1. YFI2 (P63/mmc), biaxial ε_∥ = -1.5%, (11-20) plane: r²SCAN+D3(BJ) (remark: without LO-TO splitting) highest-frequency Γ mode without LO–TO splitting 301 cm⁻¹
2. Zn2SeTe (P3m1), under 0.5 GPa pressure: PET-MAD-S 1.6+D3(BJ) (machine-learned potential) (remark: without LO-TO splitting) highest-frequency Γ mode without LO–TO splitting 242 cm⁻¹